DFT results

Calculations on Mo at an interstitial site (Moᵢ) in hafnium oxide (P4₂/nmc) with r2SCAN with HSE06 band edges (remark: a lower state may be missing; an unsure finite-size correction; such peaks were too low in GaN) yield a free-to-bound emission peak (radiative electron capture, initial q = +3) of 2.53 eV.
With r2SCAN with HSE06 band edges, we obtain for interstitial Cl in HfSiO4 (I41/amd) (remark: a lower state may be missing; a charge may not be stable; such peaks were too low in GaN) a free-to-bound emission peak (radiative electron capture, initial q = 0) of 2.75 eV.
Calculations on Mn substituting for B (Mn_B) in hexagonal boron nitride with r2SCAN+rVV10 with HSE06 band edges (remark: such peaks were too low in GaN; this method missed its lab check on levels) yield a free-to-bound emission peak (radiative electron capture, initial q = +1) of 2.83 eV.
With r2SCAN+rVV10 with HSE06 band edges, we obtain for Zn at an interstitial site (Znᵢ) in alpha-molybdenum ditelluride (remark: a lower state may be missing; such peaks were too low in GaN) a free-to-bound emission peak (radiative electron capture, initial q = +2) of 0.67 eV.
With r2SCAN with HSE06 band edges, we obtain for Cr substituting for Ta (Cr_Ta) in B-tantalum pentoxide (C2/c) (remark: a charge may not be stable; such peaks were too low in GaN; this method missed its lab check on levels) a free-to-bound emission peak (radiative electron capture, initial q = -1) of 1.33 eV.